Calculations on the reaction Si-Si + NH3 → Si-NH2 + H-Si of one molecule with one Si-Si bond in a-SiOₓ (x = 1.75, Si40O70 model) (for a typical Si–Si bond of 2.32 Å, with 3 O and 1 Si neighbors on the attacked atom and 2 O and 2 Si on the leaving atom, whose other bonds make angles of 106°, 106° and 117° with this bond) with r2SCAN on r2SCAN+rVV10 geometries (remark: not checked against measurements; the glass is a bond-switching model; other bonds change too) yield a pre-reaction complex (PRC) formation energy from the free gas molecule and the empty glass host of 0.11 eV. Calculations on an interstitial fluorine atom paired with a vanadium substitutional on silicon in 4H-silicon carbide (polytype 4H, defect charge 0, Si position with 4-fold C coordination at 1.89-1.90 Å) with r2SCAN meta-GGA (remark: such values missed their lab check) yield an average initial-state C 1s core-level shift (CLS, binding-energy scale) from pristine bulk for 2 atoms in the shell 1.9 Å from the defect center, lower in value of the shell's 2 environments of 0.01 eV, an initial-state C 1s core-level binding energy shift relative to the pristine crystal for an atom 1.9 Å from the defect center (higher value of 2 inequivalent site types at that distance) of 0.31 eV, an initial-state Si 2p BE shift vs. the perfect crystal (avg. of 2 atoms, 2.4 Å from defect center) of 0.24 eV, an initial-state Si 2p BE shift vs. the perfect crystal (avg. of 2 atoms, 2.7 Å from defect center) of 0.16 eV, an initial-state chemical shift of the carbon 1s binding energy, referenced to the perfect host, for the atom with the 3rd highest value among 3 distinct kinds located 2.9 Å from the centre of the defect of -0.39 eV and a C 1s binding-energy shift from the defect-free crystal in the initial-state approximation (average of 2 atoms 2.9 Å from the defect center, 2nd highest shift of 3 distinct groups at that distance) of -0.14 eV.